Computed values

Within vdW-DF2, SiH2(NHtBu)2 adsorbed on Mo(110), with half a layer of O in threefold hollows (2×1) (coverage 0.55 per nm², intact) (remark: at best metastable, as a reacted form is lower in r2SCAN+rVV10) is found to have a shortest H_ads–Mo_surf bond distance of 2.02 Å.